Simulation summary

Within DFT-r2SCAN, MnFe2C in P21/c is found to have a net magnetization of 1.54 Bohr magnetons per atom.

Neutral Vac_{O} (site 1 of 4) in AuNaS2O8 in P21/c, #14 (relative to the pure elements, supercell of 48 atoms) was studied in DFT-HSE06, where its formation energy E_f equals 2.38 eV.

Ga4Pd3Ba in P4/mmm, #123 was studied in r²SCAN+D3(BJ)-ATM, where its E_form equals -0.58 eV/atom.

Within DFT-r2SCAN, a (11-20)-oriented surface of SnLiS2 in R-3m, #166 (film 9.4 angstroms in thickness) is found to have a vacuum work function of 4.65 eV.